First-principles data

compound  case  theory  remark  result
amorphous In-Ga-Zn oxide (In:Ga:Zn = 1:4:1)  O atom (bonded to 1 In, 2 Ga and 1 Zn; 2.52 Å from the defect) at interstitial H (charge -1; as H on metal; nearest metals Zn at 1.8 Å, In at 1.9 Å, Ga at 2.9 Å, Zn at 2.9 Å and In at 3.1 Å)  DFT-r2SCAN  such values missed their lab check; a learned potential made the glass; usually not the lowest form at this charge  NQCC C_Q for ¹⁷O 2.25 MHz; EFG asymmetry parameter η 0.53
amorphous In-Ga-Zn-O (In:Ga:Zn = 1:3:6)  O atom (bonded to 2 Ga and 1 Zn; 3.81 Å from the defect) at an O vacancy (charge +2; the missing O was bonded to 4 Zn; nearest metals Zn at 2.4 Å, Zn at 2.8 Å, Zn at 3.0 Å, Zn at 3.1 Å and Ga at 3.6 Å)  HSE06 on r2SCAN geometries  such values missed their lab check; a learned potential made the glass; includes a lasting rearrangement of the glass  NQCC C_Q for ¹⁷O 5.38 MHz
amorphous In-Ga-Zn-O (In:Ga:Zn = 3:2:1)  O atom (bonded to 2 In and 2 Zn; to 3 In and 2 Zn without the defect; 3.05 Å from the defect) at an O vacancy (charge +2; the missing O was bonded to 3 In and 1 Zn; nearest metals In at 2.3 Å, In at 2.3 Å, Zn at 2.5 Å, In at 2.5 Å and Ga at 3.4 Å)  HSE06 on r2SCAN geometries  such values missed their lab check; a learned potential made the glass; includes a lasting rearrangement of the glass  NQCC C_Q for ¹⁷O -4.05 MHz
non-crystalline In-Zn oxide of metal composition In:Zn = 5:1  O atom (bonded to 3 In; 3.10 Å from the defect) at two interstitial H from a split H2 (charge 0; as one H on metal and a hydroxyl; the metals nearest to either H are In at 1.8 Å, Zn at 2.3 Å, In at 2.6 Å, In at 2.8 Å and In at 3.2 Å)  DFT-r2SCAN  such values missed their lab check; a learned potential made the glass  NQCC C_Q for ¹⁷O 5.22 MHz; EFG asymmetry parameter η 0.06
amorphous In-Ga-Zn-O (In:Ga:Zn = 2:3:1)  O atom (bonded to 2 In, 1 Ga and 1 Zn at 1.89 to 2.43 Å), quenched sample no. 8, free of defects  r2SCAN with semicore states  such values missed their lab check; a learned potential made the glass  NQCC C_Q for ¹⁷O -1.68 MHz
amorphous In-Ga-Zn oxide (In:Ga:Zn = 1:3:2)  O atom (bonded to 1 Ga and 3 Zn; to 1 In, 1 Ga and 2 Zn without the defect; 3.68 Å from the defect) at interstitial H (charge -1; as a hydroxyl; nearest metals Zn at 2.7 Å, Ga at 2.7 Å, Ga at 2.9 Å, In at 2.9 Å and Ga at 3.2 Å)  LAK on r2SCAN geometries  such values missed their lab check; a learned potential made the glass; metals trap two of the electrons, and in HSE06 such forms are almost never as stable as charge +1  NQCC C_Q for ¹⁷O -4.10 MHz
amorphous In-Ga-Zn-O (In:Ga:Zn = 2:1:3)  O atom (bonded to 2 In, 1 Ga and 1 Zn at 1.82 to 2.63 Å), quenched sample no. 3, free of defects  LAK on r2SCAN geometries  such values missed their lab check; a learned potential made the glass; the sign means little, as η is near 1  NQCC C_Q for ¹⁷O -3.07 MHz
non-crystalline In-Zn oxide of metal composition In:Zn = 1:5  O atom (bonded to 1 In and 3 Zn; to 2 In and 3 Zn without the defect; 3.95 Å from the defect) at interstitial H (charge +1; as a hydroxyl; nearest metals Zn at 2.4 Å, Zn at 2.5 Å, Zn at 2.5 Å, Zn at 2.6 Å and Zn at 2.6 Å)  HSE06 on r2SCAN geometries  such values missed their lab check; a learned potential made the glass; includes a lasting rearrangement of the glass  NQCC C_Q for ¹⁷O 2.49 MHz
amorphous In-Ga-Zn-O (In:Ga:Zn = 3:1:1)  O atom (bonded to 4 In; 2.76 Å from the defect) at an O vacancy holding one H (charge -1; as H on metal; the missing O was bonded to 4 In; nearest metals In at 2.1 Å, In at 2.1 Å, In at 2.5 Å, In at 2.6 Å and In at 2.8 Å)  LAK on r2SCAN geometries  such values missed their lab check; a learned potential made the glass; it may ionize in a larger cell; metals trap two of the electrons, and in HSE06 such forms are almost never as stable as charge +1  NQCC C_Q for ¹⁷O -2.62 MHz
a-Ga2O3  O atom (bonded to 3 Ga; 3.92 Å from the defect) at an O vacancy holding one H (charge -1; as H on metal; the missing O was bonded to 3 Ga; nearest metals Ga at 1.4 Å, Ga at 1.5 Å, Ga at 2.6 Å, Ga at 2.8 Å and Ga at 3.4 Å)  DFT-r2SCAN  such values missed their lab check; a learned potential made the glass; the structure isn't a minimum in HSE06; metals trap two of the electrons  NQCC C_Q for ¹⁷O -4.53 MHz; EFG asymmetry parameter η 0.83
amorphous In2O3  O atom (bonded to 3 In at 2.03 to 2.15 Å) (the higher in coupling of 2 such), defect-free, quenched sample 7  LAK on r2SCAN geometries  such values missed their lab check; a learned potential made the glass  NQCC C_Q for ¹⁷O 3.97 MHz
non-crystalline In-Ga oxide of metal composition In:Ga = 1:5  O atom (bonded to 1 In and 2 Ga; 3.67 Å from the defect) at an O vacancy (charge +2; the missing O was bonded to 3 Ga; nearest metals Ga at 1.8 Å, Ga at 2.0 Å, Ga at 2.3 Å, Ga at 2.5 Å and Ga at 3.2 Å)  DFT-r2SCAN  such values missed their lab check; a learned potential made the glass; includes a lasting rearrangement of the glass  NQCC C_Q for ¹⁷O 4.30 MHz; EFG asymmetry parameter η 0.25
non-crystalline In-Ga oxide of metal composition In:Ga = 2:1  O atom (bonded to 3 In and 1 Ga; 3.78 Å from the defect) at an O vacancy (charge +2; the missing O was bonded to 2 In and 1 Ga; nearest metals Ga at 2.0 Å, In at 2.3 Å, In at 2.5 Å, Ga at 2.7 Å and In at 3.0 Å)  LAK on r2SCAN geometries  such values missed their lab check; a learned potential made the glass  NQCC C_Q for ¹⁷O -2.48 MHz
amorphous In-Ga oxide (In:Ga = 1:2)  O atom (bonded to 3 Ga; 2.75 Å from the defect) at an O vacancy holding one H (charge -1; as H on metal; the missing O was bonded to 2 In and 1 Ga; nearest metals Ga at 1.6 Å, In at 2.4 Å, In at 2.5 Å, Ga at 3.2 Å and Ga at 3.4 Å)  LAK on r2SCAN geometries  such values missed their lab check; a learned potential made the glass; metals trap two of the electrons, and in HSE06 such forms are almost never as stable as charge +1; includes a lasting rearrangement of the glass  NQCC C_Q for ¹⁷O 5.40 MHz
amorphous In-Ga-Zn-O (In:Ga:Zn = 4:1:1)  O atom (bonded to 3 In; 3.25 Å from the defect) at an O vacancy with one H 4.2 Å away (charge -1; as H on metal; the missing O was bonded to 1 In and 2 Ga; the metals nearest to the vacant site are Zn at 1.7 Å, In at 1.8 Å, In at 2.3 Å, In at 2.4 Å and Ga at 3.5 Å)  LAK on r2SCAN geometries  such values missed their lab check; a learned potential made the glass; metals trap two of the electrons, and in HSE06 such forms are almost never as stable as charge +1  NQCC C_Q for ¹⁷O 4.91 MHz
amorphous In-Ga-Zn-O (In:Ga:Zn = 3:1:2)  O atom (bonded to 2 In and 2 Zn; 3.76 Å from the defect) at an O vacancy with one H 4.4 Å away (charge -1; as H on metal; the missing O was bonded to 3 In; the metals nearest to the vacant site are In at 1.5 Å, In at 2.2 Å, Ga at 2.5 Å, In at 2.7 Å and In at 3.5 Å)  DFT-r2SCAN  such values missed their lab check; a learned potential made the glass; it may ionize in a larger cell; metals trap two of the electrons, and in HSE06 such forms are almost never as stable as charge +1; includes a lasting rearrangement of the glass  NQCC C_Q for ¹⁷O -2.50 MHz; EFG asymmetry parameter η 0.87